With r2SCAN+rVV10, we obtain for Cs2Hg2PdCl8 [C2/m] a field gradient Vzz (Hg) of -49.6 ×10²¹ V/m² and a field gradient's asymmetry (Hg) of 0.29.